{"formula": "SnTe2 (01-11)", "sg": "P-3m1", "xc": "r2SCAN", "work function φ [eV]": 5.44}
{"formula": "AlPtCu2 (112)", "sg": "I-4m2", "xc": "r²SCAN+rVV10", "work function φ [eV]": 4.99}
{"formula": "Ga2IrMn (112)", "sg": "I4/mmm", "xc": "r2SCAN", "work function φ [eV]": 4.55}
{"formula": "Ti2RuCu2", "sg": "I4/mmm", "case": "(110) surface", "xc": "r2SCAN", "work function φ [eV]": 4.63}